TlBaAg2Cu2Se4 (Cmm2) by DFT (r2SCAN) -> ΔEf -0.65 eV atom⁻¹
Sr2HgSbO6 (C2/m) by r2SCAN+rVV10 -> ΔEf -1.98 eV atom⁻¹
SnSc₂Se₄ (Pnma) by r2SCAN+rVV10 -> ΔEf -1.52 eV atom⁻¹
Ta₂In₃O₆ (P6₃/mcm) by r2SCAN+rVV10 -> ΔEf -2.24 eV atom⁻¹
Cu4Sn (R-3m) by vdW-DF-cx -> ΔEf 0.03 eV atom⁻¹
Ti₂BiKO₆ (P4mm) by DFT (r2SCAN) -> ΔEf -2.66 eV atom⁻¹
Be4O3(SeO4) (P1) by DFT (r2SCAN) -> ΔEf -2.13 eV atom⁻¹
BiRb₂SbF₈ (P2₁) by DFT (r2SCAN) -> ΔEf -2.73 eV atom⁻¹
La2CuSbSe5 (Ima2) by r2SCAN+rVV10 -> ΔEf -1.41 eV atom⁻¹
Ni7Pd (P4/mmm) by DFT (r2SCAN) -> ΔEf 0.03 eV atom⁻¹
TiHf₃Pb₄O₁₂ (Pc) by DFT (r2SCAN) -> ΔEf -2.70 eV atom⁻¹
Ga (Ibam), non-spin-polarized by DFT (r2SCAN) -> ΔEf 0.11 eV atom⁻¹
Au₃Cs₂Br (P3̄m1) by rev-vdW-DF2 -> ΔEf -0.75 eV atom⁻¹
8H-SiC (P63mc) by hybrid DFT (HSE06) -> ΔEf -0.27 eV atom⁻¹ [expt.: SiC (phase not stated): formation enthalpy -65.3 kJ/mol (298 K, marked uncertain)]
HfYN₂ (R3̄m) by DFT (r2SCAN) -> ΔEf -1.98 eV atom⁻¹
SnK₈Sb₄ (Fd3̄m) by DFT (r2SCAN) -> ΔEf -0.60 eV atom⁻¹